Crystal & Case & Method & Remark & Ga 1s XPS binding energy shift (initial-state approximation) referenced to the mean of all Ga sites in the defect-free film [eV] & Initial-state gallium 1s core-electron binding energy minus that of the same atom without the defect [eV] \\
\hline
amorphous form of Ga₂O₃ & Ga atom (bonded to 4 O; to 5 O without the defect; 2.23 Å from the defect) at an O vacancy holding one H (charge +1; as H on metal; the missing O was bonded to 4 Ga; nearest metals Ga at 1.8 Å, Ga at 2.1 Å, Ga at 2.2 Å, Ga at 2.3 Å and Ga at 3.4 Å) & r2SCAN & not checked against measurements; a learned potential made the glass; without the cell's charged background, about 0.2 eV higher per unit of positive charge; with the core hole its sign may differ & 0.20 & 0.30 \\
amorphous InGaZnO4 (cooled at 270 K/ps) & Ga atom (bonded to 4 O; 3.91 Å from the defect) at an O vacancy holding two H (charge +2; as one H on metal and a hydroxyl; the missing O was bonded to 2 Ga and 1 Zn; nearest metals Ga at 1.8 Å, Zn at 1.9 Å, Ga at 2.4 Å, In at 2.8 Å and Zn at 3.6 Å) & r2SCAN & not checked against measurements; a learned potential made the glass; includes a lasting rearrangement of the glass; without the cell's charged background, about 0.2 eV higher per unit of positive charge; with the core hole its sign may differ & 0.62 & -0.05 \\
amorphous In-Ga-Zn oxide (In:Ga:Zn = 1:3:2) & Ga atom (bonded to 4 O; 3.65 Å from the defect) at interstitial H (charge -1; as a hydroxyl; nearest metals Ga at 2.4 Å, In at 2.7 Å, In at 2.8 Å, Ga at 3.1 Å and Zn at 3.4 Å) & r2SCAN & not checked against measurements; a learned potential made the glass; metals trap two of the electrons, and in HSE06 such forms are almost never as stable as charge +1; without the cell's charged background, about 0.2 eV higher per unit of positive charge; with the core hole its sign may differ & -0.11 & 0.25 \\
a-InGaO (In:Ga = 1:1) & Ga atom (bonded to 4 O; 2.98 Å from the defect) at interstitial H (charge -1; as a hydroxyl; nearest metals In at 2.4 Å, Ga at 2.5 Å, In at 2.5 Å, In at 2.7 Å and Ga at 3.0 Å) & r2SCAN & not checked against measurements; a learned potential made the glass; metals trap two of the electrons, and in HSE06 such forms are almost never as stable as charge +1; includes a lasting rearrangement of the glass; without the cell's charged background, about 0.2 eV higher per unit of positive charge; with the core hole its sign may differ & -0.03 & -0.11 \\